DFT results

Crystal & Symmetry & Functional & Result \\
\hline
Rb$_3$Mn$_2$Cl$_9$ & #15 & r2SCAN+U+rVV10 & enthalpy of formation -1.74 eV per atom \\
MgNi(TeO$_3$)$_2$ & #15 & r2SCAN+U & hole effective mass at 10° from the normal to the bc plane 2.0 m0; effective mass of holes in the b direction 2.4 m0; hole mass 10° off the c-axis 5.5 m0 \\
In2CrTeO8 & Cmmm & r2SCAN shifted to the HSE06 gap & refractive index n$_a$ at 589 nm 2.35; n$_b$(589 nm) 1.97; refractive index at 589 nm for light polarized along c 2.19 \\
TiFePtGa & #216 & r²SCAN & plasma frequency ω$_p$ 3.18 eV; root-mean-square Fermi velocity 4.15 ×10⁵ m/s; ρ$_0$ × λ 20.6 ×10⁻¹⁶ Ω m² \\
ordered Sn$_{0.5}$Si$_{3.5}$N$_5$ & #7 & r²SCAN & electron m* at 13° relative to the a axis 0.63 m0; effective mass of electrons along the crystallographic b axis 0.88 m0; electron mass 13° off the ab-plane normal 1.2 m0 \\
ScMgZr$_2$C & #123 & r²SCAN & unsigned quadrupole coupling constant (QCC) of Mg 0.212 MHz; position of the highest-frequency peak in the magnesium NQR spectrum 0.064 MHz; principal component of the electric field gradient at the zirconium site -22.6 ×10²¹ V/m²; asymmetry parameter η of the Zr EFG tensor 0.15; unsigned quadrupole coupling constant (QCC) of Zr 96.3 MHz; position of the highest-frequency peak in the zirconium NQR spectrum 28.8 MHz \\
LaHoPdTe$_3$ & #11 & r2SCAN+rVV10 & avg. Bader charge (La) 1.67 e; avg. Bader charge (Ho) 1.73 e; avg. Bader charge (Pd) -0.41 e; avg. Bader charge (Te) -1.00 e \\
YCoP & I41md & r²SCAN & magnetization 0.16 T; spin polarisation at the Fermi level -32 % \\
Zr$_4$FeRu$_3$ & #123 & r²SCAN & Zr 4d projected DOS at the Fermi level (states/eV per Zr atom) 0.29; Fe 3d projected DOS at the Fermi level (states/eV per Fe atom) 0.35; Ru 4d projected DOS at the Fermi level (states/eV per Ru atom) 0.22 \\
FrH$_2$AsO$_4$ & #43 & r²SCAN & E$_g$ (r2SCAN, no SOC) 4.64 eV \\
Rh$_2$IrPt & #47 & r²SCAN & shortest Rh–Rh distance 2.64 Å; minimum Rh–Ir interatomic distance 2.70 Å; shortest Pt–Pt distance 2.72 Å \\
NiPd$_3$Zn & #12 & r²SCAN & avg. Bader charge (Ni) 0.27 e; avg. Bader charge (Pd) -0.26 e; avg. Bader charge (Zn) 0.52 e \\